According to r2SCAN+rVV10, scheelite-type TlTcO<sub>4</sub> has a pressure derivative of the average refractive index (dn/dP) of 75.66 10⁻³ per GPa, a largest longitudinal-mode acousto-optic figure of merit of 316.8 10⁻¹⁵ s³/kg and a maximum Brillouin figure of merit n⁷p²/(ρv) of 3592.8 10⁻⁹ m² s/kg. At the r2SCAN+rVV10 level, NaTaKr<sub>2</sub>F<sub>6</sub> (Fm-3m) shows a pressure derivative of the average refractive index (dn/dP) of 19.21 10⁻³ per GPa, a largest longitudinal-mode acousto-optic figure of merit of 13.94 10⁻¹⁵ s³/kg and a maximum Brillouin figure of merit n⁷p²/(ρv) of 99.2 10⁻⁹ m² s/kg. According to r2SCAN+rVV10, BaAl<sub>2</sub>TeI<sub>6</sub> (P1) has a pressure derivative of the average refractive index (dn/dP) of 95.41 10⁻³ per GPa and a maximum Brillouin figure of merit n⁷p²/(ρv) of 1284.3 10⁻⁹ m² s/kg. At the r2SCAN+rVV10 level, K<sub>2</sub>AgP (Cmcm) shows a pressure derivative of the average refractive index (dn/dP) of 20.77 10⁻³ per GPa, a highest photoelastic stress coefficient of 71.45 per TPa, a largest longitudinal-mode acousto-optic figure of merit of 144.4 10⁻¹⁵ s³/kg and a maximum Brillouin figure of merit n⁷p²/(ρv) of 705 10⁻⁹ m² s/kg. At the r2SCAN+rVV10 level, Cs<sub>2</sub>TeS<sub>2</sub> (Cmc2<sub>1</sub>) shows a pressure derivative of the average refractive index (dn/dP) of 103.06 10⁻³ per GPa, a highest photoelastic stress coefficient of 99.4 per TPa, a largest longitudinal-mode acousto-optic figure of merit of 364.9 10⁻¹⁵ s³/kg and a maximum Brillouin figure of merit n⁷p²/(ρv) of 6024.3 10⁻⁹ m² s/kg. At the r2SCAN+rVV10 level, Sr2PBr (R-3m) shows a pressure derivative of the average refractive index (dn/dP) of 22.06 10⁻³ per GPa, a highest photoelastic stress coefficient of 5.85 per TPa and a largest longitudinal-mode acousto-optic figure of merit of 21.3 10⁻¹⁵ s³/kg. According to r2SCAN+rVV10, CsGaSe<sub>2</sub>-mC16 (C2/c) has a pressure derivative of the average refractive index (dn/dP) of 59.33 10⁻³ per GPa, a largest longitudinal-mode acousto-optic figure of merit of 130.3 10⁻¹⁵ s³/kg and a maximum Brillouin figure of merit n⁷p²/(ρv) of 930 10⁻⁹ m² s/kg. According to r2SCAN+rVV10, Tl<sub>2</sub>MgI<sub>2</sub>Cl<sub>2</sub> (I4/mmm) has a pressure derivative of the average refractive index (dn/dP) of 39.14 10⁻³ per GPa, a highest photoelastic stress coefficient of 41.95 per TPa, a largest longitudinal-mode acousto-optic figure of merit of 119.7 10⁻¹⁵ s³/kg and a maximum Brillouin figure of merit n⁷p²/(ρv) of 1407.8 10⁻⁹ m² s/kg. At the r2SCAN+rVV10 level, SrGeSeS (P2<sub>1</sub>) shows a pressure derivative of the average refractive index (dn/dP) of 49.62 10⁻³ per GPa, a highest photoelastic stress coefficient of 77.74 per TPa, a largest longitudinal-mode acousto-optic figure of merit of 268.62 10⁻¹⁵ s³/kg and a maximum Brillouin figure of merit n⁷p²/(ρv) of 4069 10⁻⁹ m² s/kg. At the r2SCAN+rVV10 level, Rb2HfBr6 (P-3m1) shows a pressure derivative of the average refractive index (dn/dP) of 49.72 10⁻³ per GPa, a largest longitudinal-mode acousto-optic figure of merit of 82.4 10⁻¹⁵ s³/kg and a maximum Brillouin figure of merit n⁷p²/(ρv) of 593.9 10⁻⁹ m² s/kg. According to r2SCAN+rVV10, Tl<sub>6</sub>SeCl<sub>4</sub> (P4/mnc) has a pressure derivative of the average refractive index (dn/dP) of 87.29 10⁻³ per GPa, a highest photoelastic stress coefficient of 88.51 per TPa, a largest longitudinal-mode acousto-optic figure of merit of 498.9 10⁻¹⁵ s³/kg and a maximum Brillouin figure of merit n⁷p²/(ρv) of 2287.3 10⁻⁹ m² s/kg. At the r2SCAN level, Rb2TlI3 (P-3m1) shows a pressure derivative of the average refractive index (dn/dP) of 48.87 10⁻³ per GPa, a highest photoelastic stress coefficient of 72.22 per TPa and a largest longitudinal-mode acousto-optic figure of merit of 90.5 10⁻¹⁵ s³/kg. According to r2SCAN+rVV10, Sr(NO<sub>3</sub>)<sub>2</sub> (Pa-3) has a pressure derivative of the average refractive index (dn/dP) of 11.60 10⁻³ per GPa, a highest photoelastic stress coefficient of 18.41 per TPa, a largest longitudinal-mode acousto-optic figure of merit of 6.60 10⁻¹⁵ s³/kg and a maximum Brillouin figure of merit n⁷p²/(ρv) of 178.9 10⁻⁹ m² s/kg. According to r2SCAN+rVV10, Ca<sub>4</sub>ICl<sub>3</sub>F<sub>4</sub> (P4mm) has a pressure derivative of the average refractive index (dn/dP) of 28.92 10⁻³ per GPa, a highest photoelastic stress coefficient of 11.2 per TPa, a largest longitudinal-mode acousto-optic figure of merit of 41.87 10⁻¹⁵ s³/kg and a maximum Brillouin figure of merit n⁷p²/(ρv) of 255.9 10⁻⁹ m² s/kg. According to r2SCAN+rVV10, NaHCl<sub>2</sub> (C2/m) has a pressure derivative of the average refractive index (dn/dP) of 47.83 10⁻³ per GPa and a maximum Brillouin figure of merit n⁷p²/(ρv) of 1164.6 10⁻⁹ m² s/kg. At the r2SCAN+rVV10 level, RbClF (I4/mmm) shows a pressure derivative of the average refractive index (dn/dP) of 17.69 10⁻³ per GPa, a highest photoelastic stress coefficient of 33.7 per TPa and a largest longitudinal-mode acousto-optic figure of merit of 16.32 10⁻¹⁵ s³/kg. According to r2SCAN+rVV10, LiHgSI (Pna2<sub>1</sub>) has a pressure derivative of the average refractive index (dn/dP) of 39.44 10⁻³ per GPa, a highest photoelastic stress coefficient of 22.66 per TPa, a largest longitudinal-mode acousto-optic figure of merit of 81.8 10⁻¹⁵ s³/kg and a maximum Brillouin figure of merit n⁷p²/(ρv) of 713 10⁻⁹ m² s/kg. According to PBEsol, KAgI<sub>2</sub> (I4/mcm) has a pressure derivative of the average refractive index (dn/dP) of 52.68 10⁻³ per GPa, a highest photoelastic stress coefficient of 28.52 per TPa, a largest longitudinal-mode acousto-optic figure of merit of 75.61 10⁻¹⁵ s³/kg and a maximum Brillouin figure of merit n⁷p²/(ρv) of 780.1 10⁻⁹ m² s/kg. According to r2SCAN+rVV10, Na2LiICl4 (C2/m) has a pressure derivative of the average refractive index (dn/dP) of 21.97 10⁻³ per GPa, a largest longitudinal-mode acousto-optic figure of merit of 17.9 10⁻¹⁵ s³/kg and a maximum Brillouin figure of merit n⁷p²/(ρv) of 1136.6 10⁻⁹ m² s/kg. At the r2SCAN+rVV10 level, RbSCN (P4/nmm) shows a pressure derivative of the average refractive index (dn/dP) of 28.47 10⁻³ per GPa, a highest photoelastic stress coefficient of 42 per TPa, a largest longitudinal-mode acousto-optic figure of merit of 27.11 10⁻¹⁵ s³/kg and a maximum Brillouin figure of merit n⁷p²/(ρv) of 739.7 10⁻⁹ m² s/kg. According to r2SCAN+rVV10, Rb2CrO4 (Pnma) has a pressure derivative of the average refractive index (dn/dP) of 17.43 10⁻³ per GPa, a highest photoelastic stress coefficient of 5.9 per TPa, a largest longitudinal-mode acousto-optic figure of merit of 8.97 10⁻¹⁵ s³/kg and a maximum Brillouin figure of merit n⁷p²/(ρv) of 156 10⁻⁹ m² s/kg. According to r2SCAN+rVV10, Ba2SiTe4 (P21/m) has a pressure derivative of the average refractive index (dn/dP) of 55.46 10⁻³ per GPa, a highest photoelastic stress coefficient of 50.3 per TPa, a largest longitudinal-mode acousto-optic figure of merit of 188.16 10⁻¹⁵ s³/kg and a maximum Brillouin figure of merit n⁷p²/(ρv) of 2498.4 10⁻⁹ m² s/kg. At the r2SCAN+rVV10 level, Ba2InTaO6 (Fm-3m) shows a pressure derivative of the average refractive index (dn/dP) of -0.56 10⁻³ per GPa, a highest photoelastic stress coefficient of 2.6 per TPa, a largest longitudinal-mode acousto-optic figure of merit of 0.35 10⁻¹⁵ s³/kg and a maximum Brillouin figure of merit n⁷p²/(ρv) of 2.9 10⁻⁹ m² s/kg. According to r2SCAN+rVV10, Rb<sub>2</sub>Sn<sub>2</sub>O<sub>3</sub> (R-3m) has a pressure derivative of the average refractive index (dn/dP) of 30.83 10⁻³ per GPa, a highest photoelastic stress coefficient of 27.85 per TPa, a largest longitudinal-mode acousto-optic figure of merit of 69.6 10⁻¹⁵ s³/kg and a maximum Brillouin figure of merit n⁷p²/(ρv) of 1544.2 10⁻⁹ m² s/kg.